Computed values

ZnO (P63mc) with Ce on 2.08% of the Zn sites (8.8×10²⁰ cm⁻³), periodic array of neutral dopants, at the undoped r2SCAN lattice, site symmetry m, no spin-orbit coupling
functional: LAK on r2SCAN geometries
remark: not checked against measurements; another form is close in energy, and other methods may prefer it; the relaxation didn't fully converge
Ce character of the CBM: 1.0 %
spin splitting at the bottom of the conduction band (E_minority − E_majority): 0.007 eV